Formula  Case  Method  Remark  Average bond length of N [Å]
monoclinic ZrO2, space group P21/c, anion-doped with nitrogen (3.12% of anion sites) and containing 1.56% compensating oxygen vacancies  epitaxially matched to polar-phase (111) at -2% in-plane biaxial strain, oriented to minimize its own energy, Zr32O61N2 cell  r2SCAN+rVV10  the monoclinic phase is strongly distorted  2.132